With BEEF-vdW, we obtain for Ti substituting for Sc (next to 4 Ni, 1 Pd and 3 Zn) in Sc4PdNi2Zn in R-3m (1 in 16) (remark: doubtful: it includes the strain energy of another functional's geometry) a substitution energy of 0.50 eV.
Calculations on tetragonal GaInTi2 in P4/mmm with HSE06 yield a density of states within about 0.2 eV of the Fermi level of 0.482 states/eV per atom and a mean Fermi velocity of 4.366 10⁵ m/s.
With HSE06, we obtain for a (001)-oriented surface of monoclinic CdFrI3 in C2/m (6.1 Å film) a computed smallest direct gap of 4.417 eV.
Calculations on the (100) surface of Cs2UO4 in I4/mmm (10.9 Å film) with r2SCAN yield an ionization potential of 3.46 eV.
With r2SCAN, we obtain for a (010)-oriented surface of orthorhombic Hg3SnSe4 in Pmn2_1 (15.0 Å film) an ionization potential of 4.84 eV.
Calculations on Br_S (site 5 of 5) in trigonal Zn4Cd4S5Te3 in P3m1 (1 in 15) with MACE-MPA-0 (machine-learned potential) yield a substitution energy of -0.20 eV.
Calculations on Sb substituting for Sn (next to 2 Si and 2 Sn) in SiSn in P1 (1 in 16) with r2SCAN yield a substitution energy of 0.43 eV.
Calculations on a (110)-oriented surface of cubic ZnIr2Hf in Fm-3m (8.8 Å film) with PBEsol yield a density of states within about 0.2 eV of the Fermi level of 0.459 states/eV per atom.
Calculations on Ag substituting for Cu in HfCu4Al in F-43m (1 in 16) with SCAN (remark: doubtful: it includes the strain energy of another functional's geometry) yield a substitution energy of 0.85 eV.
With r2SCAN, we obtain for Y4Hf3 in I4/mmm a density of states within about 0.4 eV of the Fermi level of 1.402 states/eV per atom.
Calculations on tetragonal RhTa4Zr4 in I4/mmm with r²SCAN-L (remark: doubtful: it includes the strain energy of another functional's geometry) yield an energy of mixing from Zr8Rh and Ta8Rh in the I4/mmm structure of 175.5 meV/atom.
With PET-OMAD-S (machine-learned potential), we obtain for the (001) surface of ZrTa4C5 in I4/mmm (11.2 Å film) a surface energy of 1.63 J/m2.
With PBEsol, we obtain for Cu_Fe (site 2 of 6) in tetragonal PtCoFe9Mn in P4mm (1 in 18) a substitution energy of 0.65 eV.
With PBEsol, we obtain for neutral F_i in cubic PdTlF3 in Pm-3m (40-atom cell) a density of states within about 0.4 eV of the Fermi level of 0.291 states/eV per atom.
With DSH, we obtain for Pd_Sc in thortveitite-type Sc2Si2O7 (10% Pd) a computed widest gap near the Fermi level of 4.784 eV, a computed gap between filled and empty levels of 4.784 eV, a net spin moment of the cell of 1 μB and a largest spin moment on one atom of 0.732 μB.
With HSE06, we obtain for a (001)-oriented surface of cubic Y2C in Fd-3m (5.1 Å film) (remark: doubtful: it includes the strain energy of another functional's geometry) a surface energy of 0.90 J/m2.
With r2SCAN, we obtain for a (010)-oriented surface of orthorhombic Fe5Si in Cmmm (5.9 Å film) (remark: doubtful) a work function of 4.91 eV.
Calculations on a (110)-oriented surface of cubic MoVNb2 in Fm-3m (6.7 Å film) with HSE06 (remark: doubtful: it includes the strain energy of another functional's geometry) yield a surface energy of 2.66 J/m2.
Calculations on Ag_Sr in monoclinic WSrO4 in C2/c (1 in 4) with r2SCAN yield a lattice constant a of 7.536 Å, a lattice constant b of 11.70 Å, a lattice constant c of 5.409 Å, a mean distance from the doped site to its 8 nearest neighbours of 2.546 Å and a change in volume per atom of -2.945 %.
Calculations on the (101) surface of Ra2TeH2 in I4/mmm (8.5 Å film) with PBEsol yield a surface energy of 0.47 J/m2.
Calculations on rhombohedral SrBaSbCl in R3m with r2SCAN yield a lattice constant a of 4.884 Å, a lattice constant c of 21.84 Å, a density of 4.220 g/cm³, a mean distance to the nearest neighbour of 3.321 Å and a mean distance from Sb to its 6 nearest neighbours of 3.323 Å.
Calculations on neutral V_W (site 2 of 3) in monoclinic W3NbS3Se5 in Cm (24-atom cell) with vdW-DF-cx (remark: doubtful: the cell, or its vacuum, may be too small for this result) yield a density of states within about 0.4 eV of the Fermi level of 0.183 states/eV per atom.
With r2SCAN, we obtain for the (100) surface of Cu7Al3 in C2/m (19.2 Å film) a surface energy of 1.75 J/m2.
Calculations on a (110)-oriented surface of tetragonal IrRu2Si3 in P4/mmm (4.2 Å film) with HSE06 (remark: doubtful) yield a density of states within about 0.2 eV of the Fermi level of 0.365 states/eV per atom.